DFT (r2SCAN) run on Nb4W2Ga3C3 (C2/c) finished: average QTAIM atomic volume of Nb = 13.4 Å³, average QTAIM atomic volume of W = 14.9 Å³, average QTAIM atomic volume of Ga = 17.8 Å³, average QTAIM atomic volume of C = 10.3 Å³
DFT (r2SCAN) run on Ir₃CoY₂Ge₄ (P4̄m2) finished: magnitude of the spin contribution to the cobalt magnetic moment in the presence of SOC = 0.97 μB